First-principles data

| Compound | Symmetry | Method | Bulk modulus [GPa] |
|---|---|---|---|
| ordered HgS<sub>0.5</sub>Se<sub>0.5</sub> | Cm, no. 8 | PET-OMAD-S (machine-learned potential) | 53 |